Simulation summary

According to binary-encounter-Bethe (BEB) theory on G0W0 levels//ωB97X-D3(BJ), gaseous Y(NH2)3 (name: triamidoyttrium) (remark: not checked against measurements) has a total EI cross section (70 eV) of 14.2 Å², a total EI cross section (100 eV) of 13.8 Å², a total EI cross section (200 eV) of 10.9 Å², a total EI cross section (500 eV) of 6.41 Å² and a total EI cross section (1000 eV) of 3.88 Å².
At the binary-encounter-Bethe (BEB) theory on G0W0 levels//ωB97X-D3(BJ) level, gaseous In(vinyl)3 (name: trivinylindium) (remark: not checked against measurements) shows a total EI cross section (70 eV) of 20.5 Å², a total EI cross section (100 eV) of 19.9 Å², a total EI cross section (200 eV) of 15.8 Å², a total EI cross section (500 eV) of 9.35 Å² and a total EI cross section (1000 eV) of 5.70 Å².
At the binary-encounter-Bethe (BEB) theory on G0W0 levels//ωB97X-D3(BJ) level, gaseous CI2 (name: diiodomethylene) (remark: not checked against measurements) shows a total EI cross section (70 eV) of 12.9 Å², a total EI cross section (100 eV) of 11.8 Å², a total EI cross section (200 eV) of 8.61 Å², a total EI cross section (500 eV) of 4.73 Å² and a total EI cross section (1000 eV) of 2.79 Å².
At the binary-encounter-Bethe (BEB) theory on G0W0 levels//ωB97X-D3(BJ) level, gaseous Hf(OEt)4 (name: tetraethoxohafnium) (remark: not checked against measurements) shows a total EI cross section (70 eV) of 35.5 Å², a total EI cross section (100 eV) of 35.0 Å², a total EI cross section (200 eV) of 28.3 Å², a total EI cross section (500 eV) of 16.9 Å² and a total EI cross section (1000 eV) of 10.3 Å².
According to binary-encounter-Bethe (BEB) theory on G0W0 levels//ωB97X-D3(BJ), gaseous Pt(CO) (name: carbonylplatinum) (remark: not checked against measurements) has a total EI cross section (70 eV) of 10.7 Å², a total EI cross section (100 eV) of 10.5 Å², a total EI cross section (200 eV) of 8.56 Å², a total EI cross section (500 eV) of 5.18 Å² and a total EI cross section (1000 eV) of 3.18 Å².
At the binary-encounter-Bethe (BEB) theory on Hartree-Fock orbitals with an ωB97M-V threshold level, gaseous As(NHMe)3 (name: tris(methylamino)arsine) (remark: not checked against measurements) shows a total EI cross section (70 eV) of 19.0 Å², a total EI cross section (100 eV) of 18.5 Å², a total EI cross section (200 eV) of 14.7 Å², a total EI cross section (500 eV) of 8.61 Å² and a total EI cross section (1000 eV) of 5.21 Å².
According to binary-encounter-Bethe (BEB) theory on G0W0 levels//ωB97X-D3(BJ), gaseous WCl5(thf) (name: pentachloro(tetrahydrofuran)tungsten) (remark: not checked against measurements) has a total EI cross section (70 eV) of 35.2 Å², a total EI cross section (100 eV) of 33.9 Å², a total EI cross section (200 eV) of 26.5 Å², a total EI cross section (500 eV) of 15.4 Å² and a total EI cross section (1000 eV) of 9.26 Å².
According to binary-encounter-Bethe (BEB) theory on G0W0 levels//ωB97X-D3(BJ), gaseous TiCl3(acac) (name: (acetylacetonato)trichlorotitanium) (remark: not checked against measurements) has a total EI cross section (70 eV) of 29.1 Å², a total EI cross section (100 eV) of 28.4 Å², a total EI cross section (200 eV) of 22.7 Å², a total EI cross section (500 eV) of 13.4 Å² and a total EI cross section (1000 eV) of 8.13 Å².
At the binary-encounter-Bethe (BEB) theory on G0W0 levels//ωB97X-D3(BJ) level, gaseous [LiI]2 (name: lithium iodide dimer) (remark: not checked against measurements) shows a total EI cross section (70 eV) of 14.8 Å², a total EI cross section (100 eV) of 13.3 Å², a total EI cross section (200 eV) of 9.38 Å², a total EI cross section (500 eV) of 5.06 Å² and a total EI cross section (1000 eV) of 2.97 Å².
At the binary-encounter-Bethe (BEB) theory on G0W0 levels//ωB97X-D3(BJ) level, gaseous Te(OH)(OEt) (name: ethoxo(hydroxo)tellurium) (remark: not checked against measurements) shows a total EI cross section (70 eV) of 14.7 Å², a total EI cross section (100 eV) of 14.3 Å², a total EI cross section (200 eV) of 11.4 Å², a total EI cross section (500 eV) of 6.68 Å² and a total EI cross section (1000 eV) of 4.05 Å².
According to binary-encounter-Bethe (BEB) theory on G0W0 levels//ωB97X-D3(BJ), gaseous TeS2 (name: tellurium disulfide) (remark: not checked against measurements) has a total EI cross section (70 eV) of 13.1 Å², a total EI cross section (100 eV) of 12.0 Å², a total EI cross section (200 eV) of 8.71 Å², a total EI cross section (500 eV) of 4.76 Å² and a total EI cross section (1000 eV) of 2.80 Å².